Computed values

According to B3LYP-D4/C-PCM, aqueous H₂SO₅ oxidation of the Si–H bond in the SiGe model cluster SiH(GeH₃)₂–H (concerted oxidation pathway, 3 extra explicit waters, 1 mol L⁻¹ pre-associated etchant) (remark: this method missed its lab check; B3LYP-D4 and ωB97M-V disagree, so the saddle may be misplaced) has a Gibbs energy rise at 25 °C (between the two points that set ωB97M-V's barrier) of 97.9 kJ/mol.

At the RPBE//r2SCAN+rVV10 level, the ligand transfer F* + SiHCl3 → Cl* + SiHFCl2, which hands Cl to a top Zn atom (originally bonded to 4 F and 1 O) on fluorinated wurtzite ZnO(10-10), with 11.9 F per nm² (1.34 nm² cell) (remark: not checked against measurements; the surface is metastable, as it has a lower form) shows an energy of the most strongly bound state found (relative to the separated reactants) of -0.39 eV.

According to HSE, N on O's site next to Ti on Hf's site in HfSiO4 (I41/amd) (in its lowest form at each charge) (remark: not checked against measurements) has a relaxation volume (charge 0) of -4.6 Å³.

According to transition-state theory with Eckart tunneling on CCSD(T)//ωB97X-D3(BJ), the gas-phase reaction Hf(OH)I₃ + H₂O → Hf(OH)₂I₂ + HI (remark: the same calculation in ωB97M-V missed its lab check on rates; its basis overbinds saddles with such heavy atoms, so the barrier is probably too low) has a log10 of the rate constant in cm³ molecule⁻¹ s⁻¹ (100 °C, high-pressure limit) of -16.5, a log10 of the rate constant in cm³ molecule⁻¹ s⁻¹ (200 °C, high-pressure limit) of -15.7, a log10 of the rate constant in cm³ molecule⁻¹ s⁻¹ (300 °C, high-pressure limit) of -15.1 and a log10 of the rate constant in cm³ molecule⁻¹ s⁻¹ (400 °C, high-pressure limit) of -14.7.

According to rev-vdW-DF2, the band of the rock of CH3 bonded to Si (mixed with the antisymmetric Si-C stretch of CH3 bonded to Si; the 3rd highest in wavenumber of 3 such; 2 modes per cell) at the reacting site after the step SiMe3(NMe2) → SiMe3* + NMe2* on p(2×2) asymmetric-dimer phase of bare Ge(100) (in-plane cell area of 1.3 nm²) (remark: not checked against measurements; the product may have lower forms) has an infrared intensity (per cell, field normal to the surface) of 0.3 km/mol.

At the HSE06 on r2SCAN+rVV10 geometries level, antipolar orthorhombic (Pbca) HfO2 with Al on 12.5% of the cation sites and compensating vacancies on 3.12% of the O sites (clamped to the polar phase's (001) plane at +2% biaxial strain, in its own lowest orientation, one quasi-random Hf28Al4O62 cell) (remark: not checked against measurements; a more distorted form of the stress-free polar phase is lower) shows a highest filled level relative to the polar Pca21 film's (aligned at the anions) of 0.08 eV and a lowest empty level relative to the polar Pca21 film's (aligned at the anions) of 0.06 eV.

According to r2SCAN+rVV10, cluster of 3 In atoms on Pt(111) (not reacted with the substrate) (remark: this method missed its lab check; the program warned about an electronic state) has an energy of the heaped or upright form less the flat-lying form of 1.75 eV.

According to rev-vdW-DF2, the reaction Al(CH3)2Cl* → Al(CH3)2* + Cl* on Al/Sc-terminated Al3Sc(111) precovered with 2.5 (MeCp) per nm² (2.03 nm² cell) (remark: the surface itself rearranges; the layer rearranges into a higher form than its reference, and a lower one may exist; may include a further rebuilding of the surface) has a Al-Cl distance in the transition state (breaking bond) of 2.55 Å, a magnitude of the transition state's imaginary frequency (rigid slab) of 47 cm-1, a net Bader charge on the adsorbate in the transition state of -0.81 e and a zero-point correction to the forward barrier of -0.02 eV.